Simulation summary

- an N vacancy with added 2 H near the interface of Al2O3 on GaN(0001), 4.1 Å into the GaN from interface 1, the Ga face, (0001), of GaN against Al2O3: HISS (remark: one site in one model; not checked against measurements) reaction energy ΔE of passivation by atom exchange with H₂ molecules, for a Fermi level in the middle of the GaN band gap (ΔE < 0 if exothermic) -0.01 eV
- reaction RuCp2* + H* → Ru(Cp)* + CpH* on Al/Ru-terminated RuAl(110): optB88-vdW//rev-vdW-DF2 (remark: this method puts whole depositions too far uphill) ΔEr (each adsorbed species calculated separately) -1.61 eV